Ge1 Ni3 S4 [Fmm2]; r²SCAN; V/N: 17 A^3/atom
Cs1 Er1 S2 [P6$_3$/mmc]; PBEsol (remark: not the ground state); magnetic moment per atom: 0.7 Bohr magnetons per atom